We ran r2SCAN+rVV10 on cryolite-type Cl6Na3Sc and found that its volume is 22.7 Å³/atom.
We ran DFT-r2SCAN on AlPaPt2 (space group P63/mmc) and found that its volume is 18.9 Å³/atom.
When Al3Ir4Zn (space group Pmmm) is calculated with DFT-r2SCAN, the volume is 13.4 Å³/atom.
When LaNb2O7Rb2 (space group Cmcm) is calculated with DFT-r2SCAN, the volume is 15.2 Å³/atom.
When AlSc2 (space group P63/mmc) is calculated with DFT-r2SCAN, the volume is 21.3 Å³/atom.
When Cu2K2Te5 (space group Cmcm) is calculated with DFT-r2SCAN, the volume is 29.9 Å³/atom.
When Ag3Ni3O8Te (space group C2/m) is calculated with DFT-r2SCAN, the volume is 12.0 Å³/atom.
We ran DFT-r2SCAN on Y3CuSnSe7 (space group P63) and found that its volume is 24.5 Å³/atom.